Calculated properties

Task: estimate the PBEsol at r2SCAN's lattice result for P substituting for Si next to interstitial O (P_Si–O_i) in α-quartz SiO2 [P3_221, #154] (charge state +1, C1 symmetry).
Answer: average distance between the defect P atom and 4 neighboring O atoms 1.546 Å and d(O–O) at the defect 1.463 Å

Q: What does r²SCAN give for Al on Si's site next to P on Si's site in HfSiO4 [I41/amd] (charge 0, Cs symmetry)?
A: The average distance between the defect P atom and 4 neighboring O atoms is 1.539 Å and the net integrated spin magnetization is 0 μ_B.